[r²SCAN] (01-12) CNbV surface in P3m1: specific surface energy = 2.7 J/m^2
[r²SCAN] (001) AuBaMg11 surface in C2/m: specific surface energy = 0.7 J/m^2
[r²SCAN] (112) ordered Sn0.25Ge0.75 surface in P-4m2: specific surface energy = 0.9 J/m^2
[r²SCAN] (110) CuSi2Y surface in C2/m: specific surface energy = 1.3 J/m^2
[r²SCAN] (02-21) Co8TaTi3 surface in R3m: specific surface energy = 2.7 J/m^2
[r²SCAN+rVV10] (31-3) Hf3Rb4S14 surface in C2/c: specific surface energy = 0.3 J/m^2
[r²SCAN] (21-30) As3Ca2Pt6 surface in P-62m: specific surface energy = 1.0 J/m^2
[r²SCAN] (0001) MgNi4Sc3 surface in R-3m, spin-restricted: specific surface energy = 1.5 J/m^2
[r²SCAN] TiSnS2 in R-3m, (01-18) surface: specific surface energy = 0.4 J/m^2
[r²SCAN+rVV10] (100) Mg3O12Si4 surface in Cc (remark: may be polar): specific surface energy = 1.7 J/m^2
[r²SCAN] LaIrCu in Pnma, (210) surface: specific surface energy = 1.0 J/m^2
[r²SCAN] (130) tetragonal Nb3Si surface: specific surface energy = 2.5 J/m^2